We ran HSE06 on B2 PbTe and found that its density of states within about 0.2 eV of the Fermi level is 0.440 states/eV per atom and its mean Fermi velocity is 6.581 10⁵ m/s. We ran HSE06 on purple plague (Al2Au) (Fm-3m, cubic) (+2% biaxial strain in (111), no Poisson relaxation) and found that its density of states within about 0.2 eV of the Fermi level is 0.264 states/eV per atom and its mean Fermi velocity is 12.62 10⁵ m/s. When Fe2YGeP (I4mm, tetragonal) (under uniaxial strain of -1.2% in the [110] direction) is calculated with TPSS, the density of states within about 0.2 eV of the Fermi level is 0.569 states/eV per atom. We ran r²SCAN+D3(BJ) on Zr3GeAs (Cmcm, orthorhombic) and found that its density of states within about 0.2 eV of the Fermi level is 0.665 states/eV per atom. We ran LDA on MoV2TaO6 (R3, rhombohedral) (+1.6% biaxial strain in (0001), no Poisson relaxation) and found that its density of states within about 0.2 eV of the Fermi level is 0.626 states/eV per atom, its spin polarisation near the Fermi level is 73.37 % and its largest spin moment on one atom is 1.530 μB. We ran PBEsol on Na6CdSn2 (C2/m) and found that its density of states within about 0.2 eV of the Fermi level is 0.148 states/eV per atom. When CuFeHf4P2 (Pm, monoclinic) (under uniaxial strain of +2% in the [001] direction) is calculated with AM05, the density of states within about 0.2 eV of the Fermi level is 0.622 states/eV per atom. When HfWO4 (I-4m2) is calculated with vdW-DF3-opt1, the density of states within about 0.2 eV of the Fermi level is 0.440 states/eV per atom.